r2SCANh predicts that Sc7Au8YS16 [Pm] has an electronic dielectric constant of 7.63 and a lowest optical phonon frequency at Γ of 38 cm-1.
GGA-PBEsol predicts that DyCu2Al2 [I4/mmm] has a compression modulus of 105 GPa.